SnGe2N4 (P21/m); r²SCAN; effective mass of electrons 0.20 m_0
HfZrS2Se2 (Cm); r²SCAN (remark: doubtful); effective mass of electrons 0.59 m_0
In3Al3AsP5 (Cm); PBEsol+D3(BJ); effective mass of electrons 0.15 m_0
WTeS (C2/m); vdW-DF2 (remark: doubtful: the result may have an error that comes from the set-up or the analysis); effective mass of electrons 0.55 m_0
Ge3SnSi2N8 (C2); r²SCAN; effective mass of electrons 0.28 m_0
Pb2STe (R-3m); PBEsol; effective mass of electrons 0.12 m_0
In2Al3P2As3 (R3m); PBE; effective mass of electrons 0.08 m_0
CuGaSeTe (Cc); PBEsol (remark: doubtful: the gap is so narrow that the bands may be inverted); effective mass of electrons 0.03 m_0
InGaSeTe (C2); PBEsol; effective mass of electrons 0.53 m_0
tetragonal γ-lithium aluminium oxide; PBEsol; effective mass of electrons 0.47 m_0
Al6As4BiSb (C222); PBE; effective mass of electrons 0.08 m_0
Cd2Zn3S4Se (R3m); PBE; effective mass of electrons 0.13 m_0
AgGaBr4 (C2/m), two-dimensional structure, 1-layer; PBE+D3 (remark: doubtful); effective mass of electrons 0.67 m_0
Li2TaNbO6 (I4mm); PBEsol (remark: doubtful); effective mass of electrons 0.47 m_0
Mo3SSe5 (Cm); PBE+D3(BJ) (remark: doubtful); effective mass of electrons 0.56 m_0
ordered Si0.25Ge0.75O2 (P2); r²SCAN; effective mass of electrons 0.29 m_0